We ran MACE-MPA-0 (machine-learned potential) on hafnium zirconate in I-4m2 and found that its VRH shear modulus G is 38.00 GPa, its Young's modulus (Voigt–Reuss–Hill average) is 105.6 GPa, its elastic stiffness constant C<sub>11</sub> is 279.0 GPa, its elastic stiffness constant C<sub>12</sub> is 104.0 GPa, its elastic stiffness constant C<sub>13</sub> is 119.7 GPa and its elastic stiffness constant C<sub>33</sub> is 203.6 GPa.
When InBiS2 in P3m1 (at 3 GPa) is calculated with rev-vdW-DF2 (remark: doubtful), the mean atomic volume is 29.6 Å3/atom.
We ran PBE on rock salt NaCl in Fm-3m and found that its computed band gap is 5.20 eV. As measured, it has a band gap of 8.5 eV (NaCl structure, approximate value).
We ran PBEsol on MnNi<sub>2</sub>P<sub>2</sub>Sc in Pmn2<sub>1</sub> (+3% biaxial strain parallel to (001), zero out-of-plane strain) and found that its mean nearest-neighbour (NN) spacing is 2.373 Å, its distance from scandium to the closest atom in its first coordination shell is 2.576 Å and its longest Sc bond length in the first coordination shell is 2.911 Å.